MnInF3 (P-1)
functional: r2SCAN+U+rVV10
electron density-of-states effective mass: 0.86 m_0
300 K effective density of conduction-band states NC: 2e+19 cm⁻³
separation between the lowest conduction band and the next one of the same spin: 0.74 eV
mh*: 1.1 m_0
m*_DOS,h: 3.7 m_0
hole effective density of states (Nv) at 300 K: 1.8e+20 cm⁻³

ErPd₂Ge (Pnma, orthorhombic)
functional: DFT-r2SCAN
mean atomic volume: 17.8 Å^3/atom

CsLi₂(SH)₃ (P2₁/m, monoclinic)
functional: DFT-r2SCAN
electron effective mass m*: 0.81 m_0

La₂Te₂S (Cmc2₁, orthorhombic)
functional: r2SCAN+rVV10
pressure derivative of the band gap: -57.6 meV/GPa
calculated hydrostatic deformation potential of the gap (dE_g/dlnV): 2.91 eV
calculated V(∂Eg^dir/∂V): 2.91 eV
bulk modulus −V(∂P/∂V): 50.6 GPa

Ba₃CaAm₂O₉ (P3̄m1, trigonal)
functional: DFT-HSE06
calculated electronic band gap: 3.05 eV

Ca₂NiSn₆ (Amm2, orthorhombic)
functional: DFT-r2SCAN
minimum Ni–Sn interatomic distance: 2.48 Å
nearest-neighbour Sn–Sn distance: 2.85 Å
minimum Ca–Sn interatomic distance: 3.28 Å

ScPd₉Bi₂ (P4/mmm, tetragonal)
functional: DFT-r2SCAN
bulk modulus B0: 147 GPa

PtZn₅ (P6̄2m, hexagonal)
functional: DFT-r2SCAN
Pt 5d orbital occupancy per atom: 9.4
Pt 5d-band center vs. EF (occupied states): -3.62 eV
Zn 3d orbital occupancy per atom: 10
Zn 3d-band center vs. EF (occupied states): -7.78 eV

Sn₂Sb₂Te₅ (P3̄m1, trigonal)
functional: DFT-HSE06
calculated Eg (with SOC): 0.00 eV

Ti₂CBi (P6₃/mmc, hexagonal)
functional: DFT-r2SCAN
Ti 3d orbital occupancy per atom: 2.9
Ti 3d-band center vs. EF (occupied states): -2.48 eV
C 2p orbital occupancy per atom: 3.4
C 2p-band center vs. EF (occupied states): -3.66 eV
Bi 6s orbital occupancy per atom: 1.8
Bi 6s-band center vs. EF (occupied states): -11.76 eV

La₃RhIn₃Ge₂ (P6̄2m, hexagonal)
functional: DFT-r2SCAN
interband ε2 at 3 eV: 20
interband ε2 at 5 eV: 6.8

BaCu₂Al₉ (I4₁/amd, tetragonal)
functional: DFT-r2SCAN
density of states at the Fermi level: 0.35 per eV per atom